DFT results

Task: estimate the DFT (LDA) result for polar orthorhombic (Pca21) ZrO2 with La on 3.12% of the cation sites and F on 1.56% of the anion sites (stress-free, one quasi-random Zr31LaO63F cell, single domain, axis 1 the long one and 3 along the polarization as counted from fluorite) (remark: not checked against measurements).
Answer: elastic constant C44 85 GPa, elastic constant C55 89 GPa and elastic constant C66 123 GPa

Task: estimate the DFT-HSE06 result for Al on Si's site next to interstitial Cu in alpha-quartz SiO2 [P3221] (charge +1, spin 1/2, about C1 symmetry, nucleus: O with 2 Si at 1.63 to 1.64 Å, 2.62 Å from the atom with the most spin).
Answer: principal ¹⁷O hyperfine value (smallest in size) -8.82 MHz, principal ¹⁷O hyperfine value (middle in size) -8.94 MHz, principal ¹⁷O hyperfine value (largest in size) -16.9 MHz and core-polarization part of the isotropic ¹⁷O hyperfine coupling 1.70 MHz

Q: What does r2SCAN+rVV10 give for the reaction HfCp(NMe2)3 → Hf(C5H5)(NMe2)2* + NMe2* (dissociative adsorption) on bare Si(100), with buckled dimers (p(2×2)) (1.18 nm² cell)?
A: The zero-point correction to the reaction energy (from the separated reactants to the product) is 0.06 eV.

Q: What does DFT-r2SCAN give for an O atom (bonded to 2 In and 2 Zn; 3.94 Å from the defect) at an O vacancy (charge +2; the missing O was bonded to 1 In, 1 Ga and 1 Zn; nearest metals Ga at 2.1 Å, In at 2.4 Å, Zn at 2.4 Å, Zn at 2.8 Å and In at 3.2 Å) in low-density amorphous structure of InGaZnO$_{4}$ at 5.24 grams per cubic centimetre (remark: such values missed their lab check; a learned potential made the glass; the sign means little, as η is near 1)?
A: The quadrupole coupling C_Q of ¹⁷O is -2.45 MHz and the field-gradient asymmetry η is 0.99.

Q: What does r2SCAN+rVV10 give for C [P6$_{3}$/mmc] (graphitic structure, in shear on (0001) along [2-1-10], other stresses relaxed) (remark: so low a stress is rough, and there may be a later peak)?
A: The true shear stress (at 1.4% shear strain) is 0.06 GPa, the true shear stress (at 3.5% shear strain) is 0.15 GPa, the true shear stress (at 7% shear strain) is 0.25 GPa, the true shear stress (at 8.8% shear strain) is 0.28 GPa, the true shear stress (at 10.1% shear strain) is 0.29 GPa and the true shear stress (at 10.5% shear strain) is 0.29 GPa.

Task: estimate the r2SCAN-D4//ωB97X-D3(BJ) result for the gas-phase ion-pair formation e⁻ + GeMe3(acac) → GeMe2(acac)⁺ + CH3⁻ + e⁻ (acac: acetylacetonato) (remark: not checked against measurements).
Answer: thermochemical threshold energy at 0 K 7.46 eV

Q: What does CCSD(T)//ωB97X-D3(BJ) give for the gas-phase dissociative ionization e⁻ + TiMeCl → TiCl + CH3⁺ + 2 e⁻ (remark: not checked against measurements)?
A: The thermochemical threshold energy at 0 K is 12.65 eV.

Q: What does DFT-r2SCAN give for wurtzite ZnO alloyed with Na and Al at 8.33% and 8.33% of the cation sites, respectively (stress-free, one quasi-random Zn40Na4Al4O48 cell) (remark: the same calculation in r2SCAN+rVV10 missed its lab check)?
A: The optical permittivity perpendicular to c is 4.00 and the optical permittivity along c is 4.05.

Task: estimate the rev-vdW-DF2//r2SCAN+rVV10 result for the reaction MoCl5 → MoCl4* + Cl* at a full inhibitor layer of 3-hexyne (bound by hexyne + H* → C6H11*; 2.7 per nm²) on amorphous MoO$_{3}$ with 4.1 OH/nm² (model of the native oxide on Mo) (1.46 nm² cell) (remark: not checked against measurements; a product has no bond to the surface, and might desorb; a surface atom is drawn up, over an unknown barrier; may be too low, as electrons probably enter the slab's coarsely sampled conduction band; one patch of a glass that a learned potential made).
Answer: reaction energy (from the separated reactants to the adsorbed products) -1.65 eV

Task: estimate the LDA on r2SCAN+rVV10 geometries result for a freestanding (100)-oriented nonpolar Pbcn HfO$_{2}$ thin film with a thickness of 8 cation layers (indexed on a 4.9 × 5.7 × 5.2 Å cell, bare) (remark: not checked against measurements).
Answer: surface energy (mean of both faces) 2.13 J/m², energy relative to the bulk monoclinic (P21/c) phase 678.8 meV per cation, energy of the crystal that it was cut from relative to the bulk monoclinic (P21/c) phase 184.9 meV per cation and magnitude of the difference between its faces' vacuum levels 0.00 eV

Task: estimate the ωB97M-V//ωB97X-D3(BJ) result for the gas-phase dissociation Sn(CH2Ph)Cl3 → Sn(CH2Ph)Cl2 + Cl (remark: not checked against measurements).
Answer: bond dissociation energy at 0 K 3.68 eV

Q: What does ωB97X-D3(BJ) give for gaseous Zn(CF3)2 (name: bis(trifluoromethyl)zinc)?
A: The Hirshfeld charge on the Zn atom is 0.58 e and the Hirshfeld charge on each trifluoromethyl ligand is -0.29 e.

Task: estimate the DFT-HSE06 result for an iron interstitial defect (Fe$_{i}$) in GaN (charge +3, spin 5/2, about C3v symmetry, nucleus: N with 4 Ga at 1.96 to 2.02 Å, 2.53 Å from the atom with the most spin, mean of 3 alike).
Answer: isotropic ¹⁴N hyperfine coupling a 2.64 MHz, axial ¹⁴N hyperfine coupling b (A∥ = a + 2b) 1.04 MHz, quadrupole coupling eQVzz/h of ¹⁴N -0.83 MHz, field-gradient asymmetry η 0.17, net spin on the atom (in its Voronoi cell) 0.075 electrons and net s spin on the atom (in its PAW sphere) 0.005 electrons

Task: estimate the optB88-vdW//rev-vdW-DF2 result for CH$_{3}$OH* dissociation into CH$_{3}$* and OH* on Ni(111) (remark: the same calculation in rev-vdW-DF2 missed its lab check).
Answer: activation barrier from the adsorbed reactant 1.64 eV and energy of the transition state relative to the gas-phase reactant 1.01 eV

Q: What does LDA on PBEsol geometries give for randomly distributed substitutional Si on Pt sites in PtSi [Pnma] (12.0 per 100 lattice sites, or 24% of the Pt sites) (remark: the perfect host distorts too; the lattice partly rebuilt itself on relaxing; a cell changed shape, which a film might not allow; not fully relaxed)?
A: The density of states at the Fermi level is 0.28 states/(eV atom).

Task: estimate the B3LYP-D4/C-PCM with 12 explicit outer waters result for C$_{3}$H$_{8}$NO$_{2}$⁺(aq) (singlet, protonated at amine N and carboxyl O; ligand, in any protonation state: L-alaninate).
Answer: mean number of hydrogen bonds donated to the outer waters 4 and mean number of hydrogen bonds accepted from the outer waters 2